crystal & space group & case & functional & remark & calculated E$_g$ [eV] & measured \\
\hline
Ti4NbCo5 & P4/mmm & - & PBEsol+DMFT & - & 0.00 & - \\
RuPt2Ni2Ga5 & P4mm & at 4 GPa & HSE06 & - & 0.00 & - \\
FeRh4Zn2Sn & P4/mmm & - & HSE06 & - & 0.00 & - \\
BaSr2Co3O6 & C2 & - & r2SCAN & - & 0.27 & - \\
orthorhombic B1 Mn2 & No. 70 & +3% (100) biaxial strain & TPSS & - & 0.00 & unstrained B1 Mn2 (phase not stated): band gap 0 eV (a metal, no gap) \\
KInBr3 & R3 & on the lattice of KInCl3 & PBEsol & - & 0.47 & - \\
cubic quadruple perovskite LaMn$_7$O$_{12}$ & - & pressure: 4 GPa & r2SCAN & - & 0.00 & - \\
KNdSe2 & R-3m & - & PBEsol & not the ground state; doubtful & 0.20 & - \\
rhombohedral Mg1 N2 V1 & No. 166 & FM & r2SCAN & - & 0.00 & - \\
tetragonal Ba2 Hf1 Se4 & No. 139 & - & HSEsol & - & 1.08 & - \\
cubic Ir2 Si1 & No. 225 & - & vdW-DF-cx & - & 0.00 & - \\
triclinic Ag1 Au3 Hg4 S4 & No. 2 & +1.5% (100) biaxial strain & r2SCAN & - & 0.83 & - \\
monoclinic ordered Ga$_{0.8}$Al$_{0.2}$Sb & No. 8 & +1.6% (11$\bar{2}$0) biaxial strain & LDA & doubtful: the gap is so narrow that the bands may be crossed or inverted & 0.02 & Ga0.8Al0.2Sb (alloy, F-43m): band gap 0.94 eV (300 K, cast ingot, p-type 8.6e17 to 2.8e18 cm-3, optical) \\
pyrite-type GeN2 & Pa-3 & -1% uniaxial strain along [111] & evGW@r2SCAN & - & 4.49 & - \\
cubic ordered Ta$_{0.75}$Nb$_{0.25}$Al$_3$ & No. 229 & - & PBEsol & - & 0.00 & - \\
triclinic ordered Cu$_2$HgSi$_{0.5}$Ge$_{0.5}$S$_2$Se$_2$ & No. 1 & - & r2SCAN & - & 0.24 & - \\
hexagonal In3 Pd2 Pt1 Ti3 & No. 189 & +1.2% uniaxial deformation along [0001] & HISS & - & 0.00 & - \\
rhombohedral ordered Ga$_{0.375}$Al$_{0.625}$As$_{0.375}$Sb$_{0.625}$ & No. 160 & - & LDA & - & 0.00 & - \\
monoclinic ordered Hf$_{0.5}$Zr$_{0.5}$Mo$_2$O$_8$ & No. 5 & +1% (001) biaxial strain & HSE06 & - & 4.31 & - \\
tetragonal Hg1 Sc2 Zr1 & No. 123 & - & HSE06 & - & 0.00 & - \\
NaAlS2 & R3m & - & HSE06 & - & 3.45 & - \\
tetragonal Al2 La1 Si2 & No. 123 & - & HSE12s & - & 0.00 & - \\
trigonal Ba1 Ir1 Pt1 S6 & No. 149 & - & r2SCAN & - & 0.00 & - \\
monoclinic As1 S2 & No. 12 & +2% uniaxial deformation along [010] & rev-vdW-DF2 & - & 0.72 & - \\